crystal & symmetry & functional & remark & top optical phonon [cm⁻¹] \\
\hline
TiCr$_5$Ga$_2$ & P-4m2 & MACE-MPA-0 (machine-learned potential) & without LO-TO splitting & 251 \\
Fe$_3$MgSn$_2$ & P6/mmm & MACE-MPA-0 (machine-learned potential) & without LO-TO splitting & 266 \\
WVC$_2$ & Amm2 & DFT-PBEsol & without LO-TO splitting & 764 \\
InAl$_6$Sb$_3$As$_4$ & C2/m & DFT-PBEsol & without LO-TO splitting & 274 \\